* CsRb₂InBr₃Cl (Pm), biaxially strained by +1.6% in the (001) plane: r2SCAN meta-GGA (remark: without LO-TO splitting) ω_max(Γ) 133 1/cm
* Sc₄SbS₄ (I4/m): r2SCAN meta-GGA DOS within ~0.2 eV of E_F 0.298 states/eV per atom
* HfTiS₄ (C2/c), fixed HfZrS₄ cell: r2SCAN meta-GGA theoretical direct band gap 0.935 eV
* Pd₂B (P6₃/mmc): AM05 ΔH_f -0.2 eV atom⁻¹
* NaLi₂BrI₂ (I4/mmm): r2SCAN meta-GGA unit-cell edge length a 4.219 Å, c lattice constant 18.28 Å, ρ 3.782 g/cm³, average nearest-neighbour interatomic distance 2.913 Å, shortest I–X distance (X in the first shell) 2.994 Å, distance from iodine to the furthest atom in its first coordination sphere 3.223 Å
* L12 TiPd₃, +1.5% (111) biaxial strain, out-of-plane dimension fixed: r2SCAN meta-GGA average nearest-neighbour interatomic distance 2.766 Å, shortest Pd–X distance (X in the first shell) 2.766 Å, distance from palladium to the furthest atom in its first coordination sphere 2.794 Å
* Fr₂MnCl₆ (Fm3̄m): LAK max. atomic spin moment m_s 3.109 μ_B
* SNF (P4̄2₁c), under 1 GPa pressure: PET-MAD-S 1.6+D3(BJ) (machine-learned potential) lowest q = 0 optical phonon frequency ν_opt (minus sign if imaginary) 59.54 1/cm